According to TASK, CdBe3S3Se [Pmm2] (+3% uniaxial strain along [100]) has a calculated energy band gap of 3.90 eV.
According to SCAN0, Al3InSb2Bi2 [Fmm2] has a calculated energy band gap of 1.30 eV.
According to GW (G0W0@PBE), TlIrZrMg [#216] (in the MgZrIrAl lattice) has a calculated energy band gap of 1.13 eV.
According to HISS, ZnCd5Se6 [C2] has a calculated energy band gap of 1.31 eV.
According to LDA, PbLu2I2 [#166] has a calculated energy band gap of 0.00 eV.
According to HSE06, GaTa2 [#139] has a calculated energy band gap of 0.00 eV.
At the TPSS level, CdZr3Rh2 [#69] shows a calculated energy band gap of 0.00 eV.
According to r²SCAN+rVV10, NiCoIn2Sb2 [#160] (biaxial ε∥ = -1%, (10-10) plane) has a calculated energy band gap of 0.00 eV.
At the LDA level, Zn2Cd2SrBa [#164] shows a calculated energy band gap of 0.00 eV.
According to HISS, ZrPb2S5Se [P3m1] (on the lattice of ZrSn2S5Se) has a calculated energy band gap of 0.44 eV.
At the HSE06 level, Nb3Sb [#223] (pressurized to 8 GPa) shows a calculated energy band gap of 0.00 eV. Measurements on Nb3Sb (A15, Pm-3n) at ambient pressure find a band gap of 0 eV (a metal, no gap).
At the PBEsol+U level, GaHg2CuS4 [#82] shows a calculated energy band gap of 0.28 eV.
At the mBJ level, AlBN2 [R3m] (-1.5% uniaxial strain along [0001]) shows a calculated energy band gap of 4.56 eV.
At the rMGGAC level, Cs2PdF6 [P-3m1] shows a calculated energy band gap of 3.04 eV.
According to HSE12s, fluorite-type PtAl2 [Fm-3m] (-2.4% uniaxial strain along [001]) has a calculated energy band gap of 0.00 eV. Measurements on unstrained PtAl2 (Fm-3m) find a band gap of 0 eV (a metal, no gap).
At the evGW0@PBEsol level, HgBe4S5 [#160] shows a calculated energy band gap of 2.15 eV.
At the HSE06 level, MgBiO3 [R-3] (-1% biaxial strain in the (10-10) plane) shows a calculated energy band gap of 2.09 eV.
According to r²SCANh, InN [#216] has a calculated energy band gap of 0.51 eV. When it is measured, the band gap is 0.61 eV (zincblende, direct).
According to HSE06, AlInN2 [#160] (biaxial ε∥ = -1.6%, (10-10) plane) has a calculated energy band gap of 2.01 eV. In experiments on Al0.5In0.5N (alloy, wurtzite, P63mc), the optical gap is 2.56 eV (film, sputtered on sapphire, degenerate n-type 10^20-10^21 cm-3, Burstein-Moss shifted).
At the LDA level, AgCd2InS4 [I-42m] (at 3 GPa) shows a calculated energy band gap of 0.58 eV.
According to LDA, AuPt6As [#225] has a calculated energy band gap of 0.00 eV.
According to r²SCAN, Zn5CaTe6 [#156] has a calculated energy band gap of 1.62 eV.
At the OFR2 level, L12 Al3Ta shows a calculated energy band gap of 0.00 eV. Experiment gives Al3Ta (I4/mmm) a band gap of 0 eV (metallic, no gap).
At the GW (G0W0@r²SCAN) level, PbMgS2 [#12] shows a calculated energy band gap of 1.76 eV.
According to HSE06, zinc-blende MgSe (biaxial ε∥ = -1.6%, (001) plane) has a calculated energy band gap of 3.66 eV. As measured, unstrained MgSe (zinc blende, F-43m) has a band gap of 4.05 eV (300 K).
According to DD-r²SCANH, AlIn4As5 [#82] has a calculated energy band gap of 0.94 eV.
According to DD-r²SCANH, LiNbO3-type ZnSnO3 [R3c] (+1.5% uniaxial strain along [0001]) has a calculated energy band gap of 4.04 eV. Experimentally, unstrained ZnSnO3 (R3c) has a band gap of 3.4 eV.
According to HSE06, Mn2Ta [#139] has a calculated energy band gap of 0.00 eV.
At the PBEsol+DMFT level, Sn2TiTe6 [R-3] shows a calculated energy band gap of 0.00 eV.
According to r²SCAN+rVV10, SnHgSe [#67] (biaxial ε∥ = -1%, (001) plane) has a calculated energy band gap of 0.00 eV.
At the evGW0@PBEsol level, Al3BP3Sb [#38] shows a calculated energy band gap of 1.34 eV.
At the M06 level, akimotoite (MgSiO3) [#148] (uniaxial [1-100] strain of +1.5%, laterally clamped) shows a calculated energy band gap of 8.93 eV. Experiment gives unstrained MgSiO3 (enstatite, Pbca) a band gap of 8.8 eV (300 K, normal-incidence specular reflectance).